## HfNb2Si2C5 (space group #160)
PET-OMAD-S (machine-learned potential) results
elastic stiffness c44: 37.54 GPa
Voigt-Reuss-Hill Poisson ratio ν_VRH: 0.343
v_L (polycrystal): 6.619 km s⁻¹
transverse sound velocity v_t of the polycrystalline aggregate: 3.240 km s⁻¹
Debye temperature Θ_D from the average sound velocity: 462.1 K

## Hg2Zn5Te7 (space group #119)
Stillinger-Weber (force field) results
elastic stiffness c44: 20.12 GPa
Voigt-Reuss-Hill Poisson ratio ν_VRH: 0.335
v_L (polycrystal): 3.361 km s⁻¹
transverse sound velocity v_t of the polycrystalline aggregate: 1.674 km s⁻¹
Debye temperature Θ_D from the average sound velocity: 180.3 K

## Sr2PdAl (space group #160)
LDA results
elastic stiffness c44: 3.30 GPa

## V3NbCo2 (space group #123)
r2SCAN results
remark: doubtful
elastic stiffness c44: 74.75 GPa
Voigt-Reuss-Hill Poisson ratio ν_VRH: 0.362